Calculated properties

Within r²SCAN, the (101) surface plane of Co3Rh2 [I4/mmm] (slab thickness = 10.3 Å) is found to have a density of states within about 0.2 eV of the Fermi level of 1.092 states/eV per atom, a spin polarisation near the Fermi level of -42.95 % and a largest spin moment on one atom of 2.093 μB. Within GGA-PBEsol, In5Co [I4/mcm] is found to have a lattice constant a of 6.973 Å, a lattice constant c of 10.53 Å, a density of 8.212 g/cm³, a mean distance to the nearest neighbour of 2.785 Å and a shortest distance between two atoms of 2.633 Å. Within GGA-PBEsol, Hg substituting for Ga (site 3 of 3) in YCu6Ga6 [C2/m] (1 in 12) is found to have a substitution energy of 0.7 eV. TiSiO4 (titanium orthosilicate) [P6_3mc] was studied in mBEEF, where its calculated widest gap near the Fermi level equals 4.500 eV and its calculated gap between filled and empty levels equals 4.500 eV. The (100) surface plane of CuMgCa [P4/nmm] (slab thickness = 4.2 Å) was studied in HSE, where its calculated band gap equals 0.0 eV. A neutral yttrium monovacancy (VY) in Al3PtY3Si2 [P-62m] (vs. pure elements, 27 atoms/cell) was studied in PET-MAD-S 1.6 (machine-learned potential), where its defect formation energy equals 3.0 eV. The (110) surface plane of PdMoHf2 [Fm-3m] (slab thickness = 6.9 Å) was studied in r2SCAN+D3(BJ)+SOC, where its work function equals 4.3 eV. Within r²SCAN, sulfur replacing selenium (SSe) (site 3 of 3) in GaIn6Te4Se3 [Cm] (1-in-9 replacement) (remark: doubtful: it includes the strain energy of another functional's geometry) is found to have a substitution energy of 0.1 eV. Within PET-OMat-S (machine-learned potential), a neutral iron monovacancy (VFe) (next to 8 Fe) in SnAlFe6 [P4/mmm] (vs. pure elements, 32 atoms/cell) is found to have a defect formation energy of 1.7 eV. Within PET-OMat-S (machine-learned potential), RhCoPt2 [R-3m] is found to have a volume of 14 Å³/atom. Within MS2, ordered Rb2Te0.5S0.5Se2 [Cm] (remark: doubtful: it includes the strain energy of another functional's geometry) is found to have an energy of mixing from Rb2TeSe2 and Rb2SSe2 in the Cmc21 structure of 2.280 meV/atom. Within r2SCAN+rVV10, lead replacing indium (PbIn) in InAgMg2Te4 [I-42m] (1-in-5 replacement) is found to have a net spin moment of the cell of 1 μB and a largest spin moment on one atom of 0.125 μB. A neutral tin monovacancy (VSn) (next to 4 Cu) in Sn6InCu3Au2 [Cm] (vs. pure elements, 36 atoms/cell) was studied in r2SCAN+D3(BJ)-ATM (remark: doubtful), where its defect formation energy equals 0.3 eV. Ti substituting for Au in AuIn2 [Fm-3m] (1 in 8) was studied in HISS, where its density of states within about 0.4 eV of the Fermi level equals 0.352 states/eV per atom. Pt2ScLaGe2 [P-3m1] was studied in GGA-PBEsol (remark: without LO-TO splitting), where its top optical phonon equals 239 cm-1. Ir3VTi4 [I4/mmm] was studied in GGA-PBEsol (remark: without LO-TO splitting), where its top optical phonon equals 348 cm-1.